{"compound": "TiTaN2", "space_group": "I41/amd", "system": "Au replacing Ti (Au_Ti), chemically ordered alloy", "method": "r2SCAN", "net Bader charge of gold [e]": 0.28, "magnetic moment on the Au atom [μ_B]": 0, "relaxation volume [Å^3]": 9.3, "closest Au-N contact [Å]": 2.11}